Simulation summary

When a free-standing (210) slab of antipolar orthorhombic (Pbca) ZrO2 with 8 cation layers (top and bottom surfaces each with 6 H2O added per 74 Å², Miller indices of the 10.1 × 5.3 × 5.1 Å cell) is calculated with r²SCAN+rVV10 (remark: not checked against measurements), the surface stress along the cell's 5.08 Å edge (positive if tensile) is -0.18 N/m, the surface stress perpendicular to the cell's 5.08 Å edge (positive if tensile) is 0.16 N/m and the magnitude of the shear surface stress along the cell's 5.08 Å edge is 0.00 N/m. We ran rev-vdW-DF2 on the band of the rock of NH2 bonded to Hf and Si (mixed with the twist of NH2 bonded to Hf and Si; one mode per cell) at the reacting site before the step N-HfCl3* + N2H4 → N-HfCl2(NHNH2)* + HCl (earlier: HfCl4 binds at N-H and loses Cl as HCl) on β-Si3N4(0001) with 6.0 NH2/nm² and 6.0 NH/nm² (lateral cell size 1.5 nm²) (remark: such values missed their lab check in r2SCAN+rVV10; less sure, as it couples to atoms that were held) and found that its harmonic wavenumber is 831 cm-1. When the dissociation of adsorbed AlH(CH3)2 into adsorbed AlH(CH3) and CH3 on the Al/Rh-terminated RhAl(110) surface bearing 11.9 F atoms per nm² (simulation cell of 1.01 nm² in the surface plane) is calculated with harmonic transition-state theory on r²SCAN+rVV10//rev-vdW-DF2 (remark: the same calculation in rev-vdW-DF2 missed its lab check on clean surfaces' barriers; the layer has a lower arrangement that the search missed; the surface itself rearranges; may include a further rebuilding of the surface; may be too fast, as any rise to the separated fragments isn't counted), the log10 of the reaction probability per collision from the gas (300 °C, if the layer doesn't block it) is 0.0. When gaseous SbCl2(NHtBu)⁻ (doublet, anion of: (tert-butylamido)dichloroantimony) is calculated with ωB97X-D3(BJ), the Hirshfeld charge on the Sb atom is 0.21 e, the least positive Hirshfeld charge on one Cl atom is -0.49 e, the most positive Hirshfeld charge on one Cl atom is -0.41 e, the Hirshfeld charge on the tert-butylamido ligand is -0.31 e, the Hirshfeld spin population on the Sb atom is 0.78 and the Hirshfeld spin population on each Cl atom is 0.04. When an In atom (neighbours O at 2.12, 2.13, 2.17, 2.17, 2.19 and 2.61 Å; nearest metal Ga at 3.04 Å; 4.5 Å from the defect) at an O vacancy with one H 2.0 Å away (charge 0; as H on metal; the missing O was bonded to 1 In, 1 Ga and 1 Zn; the metals nearest to the vacant site are Ga at 1.7 Å, In at 2.3 Å, Zn at 2.6 Å, Zn at 2.9 Å and Ga at 3.4 Å) in a-InGaZnO (In:Ga:Zn = 2:1:1) is calculated with LAK on r²SCAN geometries (remark: a learned potential made the glass; this form is never the stable one in HSE06), the net s spin on the atom (in its PAW sphere) is 0.001 electrons, the net p spin on the atom (in its PAW sphere) is 0.000 electrons and the net d spin on the atom (in its PAW sphere) is 0.000 electrons. We ran r²SCAN on an O atom (of a hydroxyl; neighbours Zn at 1.98 Å (which has 4 O), Zn at 2.07 Å (4 O), Zn at 2.08 Å (4 O); H at 1.003 Å; 1.0 Å from the defect) at interstitial H (charge -1; as a hydroxyl; nearest metals Zn at 2.2 Å, Zn at 2.4 Å, Zn at 2.5 Å, Zn at 2.5 Å and Zn at 2.6 Å) in amorphous indium zinc oxide with an atomic In:Zn ratio of 1:2 (remark: not checked against measurements; a learned potential made the glass; it may ionize in a larger cell; metals trap two of the electrons, and in HSE06 such forms are almost never as stable as charge +1; includes a lasting rearrangement of the glass; without the cell's charged background, about 0.2 eV higher per unit of positive charge; with the core hole its sign may differ) and found that its initial-state O 1s binding-energy shift (relative to its element's mean in the defect-free film) is 0.97 eV and its initial-state O 1s binding-energy shift (relative to the same atom without the defect) is 0.85 eV. When polar o-phase Hf0.5Zr0.5O2 (Pca2_1) doped with Ca on 3.12% of cation sites, with 1.56% of the O sites vacant for charge compensation and a further 1.56% vacant uncompensated (σ = 0, single SQS configuration, Zr16Hf15CaO62) is calculated with HSE06 (remark: not checked against measurements), the Hill bulk modulus is 208 GPa and the Hill shear modulus is 104 GPa. When an O atom (bonded to 2 Ga and 1 Zn; 3.11 Å from the defect) at interstitial H (charge +1; as a hydroxyl; nearest metals Ga at 2.3 Å, Ga at 2.4 Å, Ga at 2.7 Å, Ga at 2.9 Å and Ga at 3.1 Å) in amorphous gallium zinc oxide with an atomic Ga:Zn ratio of 5:1 is calculated with HSE06 on r²SCAN geometries (remark: such values missed their lab check; a learned potential made the glass), the quadrupole coupling C_Q of ¹⁷O is 6.05 MHz. When CHF3 on the clean Ti-terminated TiN(111) surface (undissociated, 1.08 molecules/nm²) is calculated with r²SCAN+rVV10 (remark: the slab's magnetism is unchecked; the slab's magnetism is probably much exaggerated), the shortest bond from adsorbate F to surface Ti is 2.37 Å, the largest change in C-F bond length on adsorption is 0.051 Å and the largest change in C-H bond length on adsorption is 0.001 Å. When Cu(hfac)(cod) adsorbed on Al-terminated θ-CuAl2(001) precovered with 21.9 Cu per nm² (1.83 nm² cell, cod: 1,5-cyclooctadiene, hfac: hexafluoroacetylacetonate) is calculated with rev-vdW-DF2 (remark: this method missed its lab check on clean surfaces; the surface itself rearranges; the layer rearranges into a lower form than its reference; an adsorbed state may be short-lived; it may split as it lands; a bond is so stretched that an adsorbate may be little more than its pieces; the layer is metastable; the clean surface was searched harder than the layer), the change in adsorption energy from the clean surface (positive if weaker) is 1.04 eV. We ran r²SCAN + harmonic transition-state theory on an O-vacancy defect near the Al-doped HfO2/SiO2/Si(001) interfaces (0.2 Å into the amorphous HfO2 from interface 3, the second interface of SiO2 with HfO2, total charge +1, reaction: H in the O vacancy → the vacancy + H on a nearby anion) (remark: one path at one site in one model; an end point may not be fully relaxed; only H's modes are counted; no tunnelling; not checked against measurements) and found that its kinetic isotope effect on the forward rate, hydrogen over deuterium (at 125 °C) is 2.2 and its kinetic isotope effect on the forward rate, hydrogen over deuterium (at 400 °C) is 1.7. We ran r²SCAN-D4//ωB97X-D3(BJ) on the gas-phase dissociative ionization e⁻ + NbF4(OiPr) → NbF4⁺ + OiPr + 2 e⁻ (remark: not checked against measurements) and found that its thermochemical threshold energy at 0 K is 12.07 eV. When the band of the O-H stretch of weakly hydrogen-bonded OH bonded to Si (one mode per cell) at the reacting site after the step O-SiMe3* + AlMe2(OiPr) → O-AlMe(OiPr)* + SiMe4 (earlier: SiMe3(NMe2) binds at O-H and loses NMe2 as HNMe2) on α-cristobalite SiO2(101) with 4.9 single silanols per nm² (1.6 nm² cell) is calculated with PBEsol (remark: not checked against measurements; the product may have lower forms; rough, from few k-points), the infrared intensity (per cell, summed over both in-plane directions) is 680 km/mol. We ran HSE06 on r²SCAN geometries on a Zn atom (bonded to 5 O; to 4 O without the defect; 2.48 Å from the defect) at interstitial H (charge +1; as a hydroxyl; nearest metals Zn at 2.5 Å, In at 2.8 Å, In at 2.9 Å, In at 3.0 Å and In at 3.0 Å) in a-InGaZnO (In:Ga:Zn = 10:1:1) (remark: such values missed their lab check; a learned potential made the glass; the structure isn't a minimum in HSE06; includes a lasting rearrangement of the glass; the sign means little, as η is near 1) and found that its quadrupole coupling C_Q of ⁶⁷Zn is -17.5 MHz. When the homogeneous gas-phase protolytic reaction between Pt(CH2CHCH2)2 and CH3CH2OH producing Pt(CH2CHCH2)(CH3CH2O) and CH3CHCH2 is calculated with ωB97X-D3(BJ), the activation entropy at 298 K and 1 bar (from separated reactants, singlet path) is -167.5 J/(mol K) and the zero-point contribution to the activation enthalpy (from separated reactants, singlet path) is -7.8 kJ/mol. When the bond-breaking step Al(CH3)2I* → Al(CH3)I* + CH3* on η2-CuAl(001) (b < c < a) terminated in Al/Cu is calculated with RPBE//rev-vdW-DF2, the activation barrier from the adsorbed reactant is 0.15 eV and the energy of the transition state relative to the gas-phase reactant is -0.62 eV.